Computed values

PBE predicts that a thin (010)-oriented layer of IrNiSi2 (about 12 Å thick (on the ordered crystal's own axes), with Ru for the outermost Ir) has a calculated band gap Eg of 0.00 eV.
r2SCAN predicts that the CsCd4As3(11-20) surface (R-3m) (11.2 Å film) has a calculated band gap Eg of 0.22 eV.